DFT results

r2SCAN+rVV10 run on EuZrI₆ (europium zirconium iodide) (No. 15) finished: magnetisation = 0.24 T
r2SCAN+U+rVV10 run on Cs₆VCl₈ (cesium vanadium chloride) (No. 225) finished: magnetisation = 0.057 T
DFT (r2SCAN) run on FeCo₃Ge (iron cobalt germanide) (No. 63) finished: magnetisation = 1.54 T, spin polarisation at Fermi level = -37 %
r2SCAN+U+rVV10 run on RbV₂Br₈ (rubidium vanadium bromide) (No. 2) finished: magnetisation = 0.090 T, spin polarisation at Fermi level = 100 %
r2SCAN+U run on BaMn₂Ru₄O₁₁ (barium manganese ruthenium oxide) (No. 15) finished: magnetisation = 0.11 T, spin polarisation at Fermi level = 100 %
DFT (r2SCAN) run on Ba₂LaRh intermetallic (No. 129) finished: magnetisation = 0.005 T, spin polarisation at Fermi level = -30 %
DFT (r2SCAN) run on Zr2V3Mo (R-3m) finished: magnetisation = 0.038 T, spin polarisation at Fermi level = 2 %
DFT (r2SCAN) run on Ca₁₃Nb₃Si₈O₃₆ (No. 1) finished: magnetisation = 0.015 T
DFT (r2SCAN) run on La₅Ir₃Al₂ intermetallic (No. 199) finished: magnetisation = 0.037 T, spin polarisation at Fermi level = 7 %
r2SCAN+U run on Ba4TiRe2O12 (R-3m) finished: magnetisation = 0.090 T, spin polarisation at Fermi level = 99 %
r2SCAN+U+rVV10 run on UTiI6 (C2/m) finished: magnetisation = 0.14 T
r2SCAN+U run on Rb₃LiPu₂O₆ (rubidium lithium plutonium oxide) (No. 12) finished: magnetisation = 0.45 T
DFT (r2SCAN) run on LaZrCo₁₀ intermetallic (No. 47) finished: magnetisation = 1.05 T, spin polarisation at Fermi level = -56 %
DFT (r2SCAN) run on Hf₂IrAl₃ intermetallic (No. 194) finished: magnetisation = 0.14 T, spin polarisation at Fermi level = 21 %
DFT (r2SCAN) run on Th6Mn23-type Zr6Fe23 (Fm-3m) finished: magnetisation = 1.45 T, spin polarisation at Fermi level = -33 %
DFT (r2SCAN) run on MgCr4S8 (R-3m) finished: magnetisation = 0.49 T, spin polarisation at Fermi level = 93 %
DFT (r2SCAN) run on TiTaV₄ intermetallic (No. 216) finished: magnetisation = 0.19 T, spin polarisation at Fermi level = -37 %
r2SCAN+rVV10 run on CeAg₂SnBr₈ (cerium silver tin bromide) (No. 10) finished: magnetisation = 0.024 T, spin polarisation at Fermi level = 61 %
DFT (r2SCAN) run on B2 YbRh finished: magnetisation = 0.18 T, spin polarisation at Fermi level = -82 %
DFT (r2SCAN) run on FeNi₃Pd₆ intermetallic (No. 11) finished: magnetisation = 0.69 T, spin polarisation at Fermi level = -65 %
r2SCAN+U run on Na₂MgCo₃O₈ (sodium magnesium cobalt oxide) (No. 12) finished: magnetisation = 0.076 T
r2SCAN+U+rVV10 run on KLiCrCl₆ (potassium lithium chromium chloride) (No. 5) finished: magnetisation = 0.10 T
r2SCAN+U run on Ac5Np2O12 (P1) finished: magnetisation = 0.17 T
DFT (r2SCAN) run on Zr₂Mn₃Ge (zirconium manganese germanide) (No. 12) finished: magnetisation = 0.20 T, spin polarisation at Fermi level = -18 %
DFT (r2SCAN) run on AgCr₂PaO₈ (silver chromium protactinium oxide) (No. 119) finished: magnetisation = 0.15 T
DFT (r2SCAN) run on Na₂CdRh₂O₆ (sodium cadmium rhodium oxide) (No. 12) finished: magnetisation = 0.17 T, spin polarisation at Fermi level = -100 %
r2SCAN+U run on Tl₂HgNpI₆ (thallium mercury neptunium iodide) (No. 146) finished: magnetisation = 0.070 T
DFT (r2SCAN) run on ScFeB₂ (scandium iron boride) (No. 62) finished: magnetisation = 0.30 T, spin polarisation at Fermi level = -37 %
r2SCAN+rVV10 run on Na₃LaNp₂Te₆ (sodium lanthanum neptunium telluride) (No. 12) finished: magnetisation = 0.23 T
DFT (r2SCAN) run on Fe₂Ni₂Pd₂Pt intermetallic (No. 12) finished: magnetisation = 1.14 T, spin polarisation at Fermi level = -66 %
DFT (r2SCAN) run on Hf₈Co₃Pd intermetallic (No. 21) finished: magnetisation = 0.043 T, spin polarisation at Fermi level = -7 %
DFT (r2SCAN) run on BaCuNpS4 (P21/m) finished: magnetisation = 0.23 T, spin polarisation at Fermi level = 68 %